Calculated properties

Within LDA (VWN), Pb2MgS2Se (space group P-3m1, no. 164) (+2% biaxial strain in the (0001) plane) is found to have a calculated E_g^dir of 0.559 eV.
Within HSE06@PBE, Cd3ZnSe4 (space group Cm, no. 8) (-1% biaxial strain in the (010) plane) is found to have a calculated E_g^dir of 1.595 eV.